Calculated properties

Formula, System, Theory, Remark, Initial-state Zn 1s core-level binding energy shift relative to the Zn average in the defect-free film [eV], Initial-state Zn 1s core-level binding energy shift relative to the same atom in the defect-free structure [eV]
amorphous InGaZnO4, "Zn atom (bonded to 4 O; 2.48 Å from the defect) at interstitial H (charge +1; as a hydroxyl; nearest metals Ga at 2.4 Å, Zn at 2.5 Å, In at 2.7 Å, Ga at 2.8 Å and In at 3.1 Å)", DFT (r2SCAN), "not checked against measurements; a learned potential made the glass; without the cell's charged background, about 0.2 eV higher per unit of positive charge; with the core hole its sign may differ", 0.07, 0.17